Computed values

Within HSE06, wurtzite-type AlN with strontium substituted on 4.17% and titanium on 4.17% of the cation sites (stress-free, one quasi-random Al44Sr2Ti2N48 cell, single domain) (remark: not checked against measurements) is found to have a piezoelectric constant e33 of 1.64 C/m², a piezoelectric constant e31 of -0.52 C/m², a piezoelectric constant e15 of -0.34 C/m² and a piezoelectric constant e31,f of a clamped film of -1.09 C/m². silicon dangling bond with two Si neighbors and one O neighbor, near the interface between Si(001) and HfO2 (0.6 Å into the Si from interface 2, the lower (001) face of Si against HfO2, total charge 0, reaction: Si-H + H′2 → Si-H′ + HH′) was studied in r²SCAN + transition-state theory with a kT/h prefactor (remark: one path at one site in one model; the products have a lower arrangement; the same calculation in HSE06 missed its lab check), where its log10 of the zero-point-corrected reverse rate per second (at 125 °C) equals -2.6 and its log10 of the zero-point-corrected reverse rate per second (at 400 °C) equals 3.9. Within DD-RSH-CAM, Nb on Sn's site in rutile SnO2 in P42/mnm (remark: this method missed its lab check on levels) is found to have an emission width at 300 K (hole capture at charge 0) of 0.67 eV. a near-interface Ga vacancy with 2 added H in an amorphous SiO2/amorphous InGaZnO4 stack (2.6 Å into the amorphous InGaZnO4 from interface 1) was studied in HSE06 (remark: one site in one model; includes a wider rearrangement of the stack; not checked against measurements), where its binding energy (positive if bound) relative to 2 free H atoms (charge +1 before and after) equals 9.99 eV, its binding energy (positive if bound) relative to 2 free H atoms (charge -1 before and after) equals 9.63 eV, its binding energy (positive if bound) relative to 2 free H atoms (Fermi level at mid-gap of amorphous InGaZnO4) equals 9.64 eV and its binding energy (positive if bound) relative to 2 free H atoms (Fermi level at the CBM of amorphous InGaZnO4) equals 7.71 eV. gaseous MeSO3H (name: methanesulfonic acid) was studied in ωB97M-V//ωB97X-D3(BJ) (remark: not checked against measurements), where its adiabatic electron affinity (the anion is in loosely held pieces) equals 0.11 eV. interstitial H near the a-Al2O3/a-InGaZnO4 interface (1.7 Å into the amorphous InGaZnO4 from interface 1, bonded to 1 O at charge +1, bonded to 2 In at charge -1) was studied in HISS (remark: one site in one model; one charge is only metastable; the glass itself may hold the carrier; its depth differs with its charge; the same calculation in HSE06 missed its lab check), where its transition level above valence band of amorphous InGaZnO4 (+1/-1) equals 3.73 eV. LuSi in No. 63 (0.2 at.% excess Si) was studied in r²SCAN + transition-state theory with r²SCAN vibrations (remark: this method missed its lab check on diffusion in compounds; a lower path may exist), where its Arrhenius activation energy at 300 °C of the net-transport (not tracer) diffusivity of Si (along b) equals 2.44 eV, its log10 of the net-transport (not tracer) diffusivity of Si in cm²/s at 100 °C (along b) equals -38.6, its log10 of the net-transport (not tracer) diffusivity of Si in cm²/s at 300 °C (along b) equals -27.1, its log10 of the net-transport (not tracer) diffusivity of Si in cm²/s at 400 °C (along b) equals -23.9, its prefactor of the net-transport (not tracer) diffusivity of Si (along b) equals 2e-06 cm²/s and its activation volume of the net-transport (not tracer) diffusivity of Si (along b) equals 1.26 atomic volumes. Within ωB97M-V/C-PCM//B3LYP-D4, the aqueous cleavage of the B-N bond of B(NH2)(OH)-NHB(NH2)2 (a cluster model of boron nitride) by F⁻ (3 further explicit waters, etchant at 1 mol/L, associative path) (remark: this method missed its lab check) is found to have a Gibbs energy of the reactant complex relative to the separated reactants (25 °C) of 31.6 kJ/mol, a Gibbs energy of the first transition state relative to the separated reactants (B-F forms, 25 °C) of 88.5 kJ/mol, a Gibbs energy of the first intermediate relative to the separated reactants (adduct, 25 °C) of 65.7 kJ/mol, a Gibbs energy of the second transition state relative to the separated reactants (H transfer, 25 °C) of 88.4 kJ/mol, a Gibbs energy of the second intermediate relative to the separated reactants (adduct, 25 °C) of 88.8 kJ/mol and a Gibbs energy of the third transition state relative to the separated reactants (B-N breaks, 25 °C) of 91.4 kJ/mol. monoclinic (P21/c) ZrO2 with Gd on 6.25% of the cation sites and F on 3.12% of the anion sites (stress-free, one quasi-random Zr30Gd2O62F2 cell) was studied in r²SCAN+rVV10 (remark: not checked against measurements), where its mean optical permittivity equals 4.78. Within r²SCAN+rVV10, Mg-doped monoclinic Hf0.5Zr0.5O2 (P21/c) with Mg on 3.12% of cation sites and charge-compensating vacancies on 1.56% of O sites (clamped to the polar phase's (111) plane at +1% biaxial strain, in its own lowest orientation, one quasi-random Zr16Hf15MgO63 cell) is found to have a volume per cation site of 33.12 Å³ and a mean in-plane stress (positive if tensile) of -4.8 GPa. Within harmonic transition-state theory on r²SCAN+rVV10//rev-vdW-DF2, Al(CH3)2F* → Al(CH3)F* + CH3* on Al-terminated Al3Ti(110) (remark: the same calculation in rev-vdW-DF2 missed its lab check on barriers) is found to have a log10 of the forward rate constant in s⁻¹ (200 °C) of 11.8, a log10 of the forward rate constant in s⁻¹ (300 °C) of 11.8, a log10 of the forward rate constant in s⁻¹ (400 °C) of 11.9, a log10 of the backward rate constant in s⁻¹ (300 °C, per site at unit coverages) of 11.7 and a log10 of the reaction probability per collision from the gas (300 °C) of 0.0. Within RPBE on r²SCAN geometries, tantalum vacancy defect in the amorphous phase of Ir45Ta55 (mean over sites) (remark: not checked against measurements; a learned potential made the glass; only 2 sites gave a value; sites were chosen for an easy hop of the host's atom) is found to have a barrier for a neighbouring Ta atom to hop in of 0.51 eV. the reaction of adsorbed Al(CH3)2Cl with adsorbed Ti(CH3)Cl3 to give adsorbed Al(CH3)2Cl2 and adsorbed Ti(CH3)Cl2 on Al-terminated γ-TiAl(110) was studied in harmonic transition-state theory on rev-vdW-DF2 (remark: this method missed its lab check on barriers; the saddle is only one stage's, and another may be higher; DFT didn't follow the whole path), where its log10 of the forward rate constant in s⁻¹ (200 °C, per site at unit coverages) equals 4.7, its log10 of the forward rate constant in s⁻¹ (300 °C, per site at unit coverages) equals 6.4, its log10 of the forward rate constant in s⁻¹ (400 °C, per site at unit coverages) equals 7.5 and its log10 of the backward rate constant in s⁻¹ (300 °C, per site at unit coverages) equals 9.2. Within r²SCAN on HSE06 geometries, a molybdenum-for-hafnium substitution in baddeleyite-type HfO2 (charge -1, spin 3/2, about C1 symmetry, nucleus: O with 2 Hf at 2.00 to 2.11 Å and 1 Mo at 2.02 Å, 2.02 Å from the atom with the most spin) (remark: in a test radical the isotropic part was over 25% off the all-electron value) is found to have an isotropic ¹⁷O hyperfine coupling a of -1.95 MHz and an axial ¹⁷O hyperfine coupling b (A∥ = a + 2b) of 1.72 MHz. gaseous SiF2I⁺ (singlet, cation of: difluoroiodosilyl radical) was studied in ωB97X-D3(BJ), where its Si-F distance (center to ligand) equals 1.540 Å, its Si-I distance equals 2.275 Å, its F-Si-F angle equals 113 degrees and its F-Si-I angle equals 123 degrees. Within r²SCAN+rVV10//rev-vdW-DF2, adsorbed Co(CO)3(NO) on Co(0001) (remark: the same calculation in rev-vdW-DF2 missed its lab check on binding energies; a ligand is bound by another atom than usual; some starts fell apart, so it may be short-lived) is found to have a harmonic free energy of adsorption at 10 Pa (200 °C) of -1.37 eV, a harmonic free energy of adsorption at 10 Pa (300 °C) of -1.05 eV and a harmonic free energy of adsorption at 10 Pa (400 °C) of -0.74 eV.